Calculated properties

## Si(100)-(2×1), with one H on each dimer atom, band of the Mo-Cl stretch of Cl bonded to Mo (mixed with the motion of the slab's own bonds; one mode per cell) at the reacting site after the step Si-H* + MoCl5 → Si-MoCl4* + HCl, 1.2 nm² cell
r2SCAN+rVV10 results
remark: not checked against measurements; this method's intensities are noisy on Si and Ge, and weak ones by twofold or more; the product may have lower forms; less sure, as it couples to atoms that were held
absolute IR intensity A per cell (E-field perpendicular to the surface): 0.2 km/mol

## amorphous SiO2 with 4.1 OH per nm², band of the C-C stretch of CH3 bonded to C (mixed with the wag of CH2 bonded to C and Si; one mode per cell) at the reacting site after the step O-H* + Si(nPr)(OMe)3 → O-Si(nPr)(OMe)2* + MeOH, 1.5 nm² cell
PBEsol results
remark: not checked against measurements; one small patch, and a learned potential made the glass; the product may have lower forms
absolute IR intensity A per cell (E-field perpendicular to the surface): 1.2 km/mol